We ran TASK on LiLa2CuO2S2 (space group P-4m2) ((100) plane strained biaxially by -0.8%) and found that its calculated minimum vertical band gap is 2.983 eV.

We ran DFT-r2SCAN on ordered Mg0.5Cd0.5Se (space group Pmc2_1) (remark: without LO-TO splitting) and found that its highest-frequency Γ mode without LO–TO splitting is 287 cm-1.

We ran DFT-r2SCAN on YAu2Ga3 (space group P6/mmm) and found that its heat of formation is -0.5 eV/atom.

When Co4GaAlSn2 (space group Pmmm) is calculated with DFT-PBEsol, the lowest ω_opt(Γ) (< 0 if imaginary) is 79.48 cm-1.